Computed values

layered perovskite Sr4Ti3O10 (Ruddlesden-Popper) with 1 La and 1 Na in place of Sr for every 2 formula units, most stable arrangement identified, P1 cell fully relaxed at 0 GPa by r²SCAN+rVV10 (remark: not checked against measurements; the Ruddlesden-Popper cell can't hold tilts that may lower it) -> mean Na–X distance (X = bonded atom) 2.669 Å, min. Na bond length 2.459 Å, effective CN of Na atoms 8.4, maximum displacement of sodium atoms from their ideal sites 0.07 Å, mean Sr–X distance (X = bonded atom) 2.689 Å, min. Sr bond length 2.442 Å